Simulation summary

Compound & Symmetry & Theory & Bulk modulus [GPa] & experiment \\
\hline
Hf$_{3}$CSb & Cmcm & DFT (r2SCAN) & 153 & - \\
Mg2CdZn2Se5 & C2 & DFT (r2SCAN) & 56 & - \\
CsHoTe2 & P63/mmc & r²SCAN+rVV10 & 32 & - \\
Zr$_{3}$SbN & Cmcm & DFT (r2SCAN) & 150 & - \\
ordered TlTe$_{0.75}$Se$_{0.25}$ & I4/mcm & r²SCAN+rVV10 & 35 & - \\
Cd$_{2}$PI & I-42d & DFT (r2SCAN) & 35 & - \\
Er$_{2}$NiSn$_{6}$ & Cmmm, no. 65 & DFT (r2SCAN) & 71 & - \\
LaMoO4 & I41/a & DFT (r2SCAN) & 119 & - \\
InCd$_{2}$AgSe$_{4}$ & Pmn2$_{1}$ & r²SCAN+rVV10 & 54 & - \\
Mo$_{2}$O$_{3}$ (molybdenum(III) oxide) & R-3c & r²SCAN+rVV10 & 300 & - \\
Y$_{3}$TeSe$_{3}$ & I4$_{1}$32 & DFT (r2SCAN) & 51 & - \\
TaZr$_{2}$C$_{2}$ & C2/c & DFT (r2SCAN) & 190 & - \\
K$_{2}$PbO$_{3}$ (potassium plumbate) & Cmc2$_{1}$ & r²SCAN+rVV10 & 47 & - \\
wurtzite BeO & P63mc & DFT (r2SCAN) & 225 & bulk modulus = 240 GPa \\
Bi$_{3}$LaTe$_{6}$ & P2$_{1}$/m & r²SCAN+rVV10 & 33 & - \\
V$_{2}$Sm$_{2}$O$_{7}$ & Fd-3m & r²SCAN+U & 208 & - \\